Computed values

According to DFT (LDA), Cu_Zn (next to 4 Al and 8 Zn) in AlZn3 (P4/mmm) (1 in 24) (remark: doubtful: it includes the strain energy of another functional's geometry) has a substitution energy of -0.36 eV.